Compound & Space group & Case & Method & Remark & Result \\
\hline
tantalum silicide TaSi$_2$ & P6$_2$22, #180 & Ca at the Si position & r²SCAN & - & Bader charge of Ca 1.10 e; magnetic moment of Ca 0 μB; relaxation volume 14.6 Å³; shortest Ca-Si distance 2.70 Å; shortest Ca-Ta distance 2.78 Å \\
titanium carbide TiC & Fm$\bar{3}$m, #225 & vacancy-assisted Ca migration, substitutional on the Ti site, paired with V_Ti & r²SCAN & - & Bader charge of Ca (in the lowest state) 1.29 e; magnetic moment of Ca (in the lowest state) 0 μB; relaxation volume (in the lowest state) 5.9 Å³; shortest Ca-C distance (in the lowest state) 2.33 Å; shortest Ca-Ti distance (in the lowest state) 3.01 Å \\
AlN & P63mc & cleavage through a sheet of Ca on Al sites in the (10-10) plane, wurtzite structure, 1.62 Ca per nm² or 1 per 4 primitive cells of the plane, neutral cell, cut between atomic planes 1.79 Å apart, with Al and N outermost on both sides, with Ca on the relaxed surface after cleaving & r²SCAN & - & Bader charge of Ca 1.52 e; shortest Ca-N distance 2.26 Å; height of Ca above the outermost host atom 0.63 Å; magnetic moment of Ca 0.00 μB \\
interstitial Ca in amorphous HfO$_2$ & - & charge: +2, configurational average over supercells & r²SCAN & a learned potential made the glass & Bader charge of Ca (at the start of migration) 1.60 e; net spin moment (at the start of migration) 0.0 μB; distance from Ca to its nearest atom (at the start of migration) 2.25 Å; strain energy of the glass (at the start of migration) 2.35 eV \\
wurtzite GaN & P6$_3$mc, #186 & Ca at the Ga position next to P at the N position, charge +1, atom: Ca with 3 N at 2.22 to 2.25 Å and 1 P at 2.64 Å, part of the defect & r²SCAN & - & Bader charge of Ca (ground state) 1.42 e \\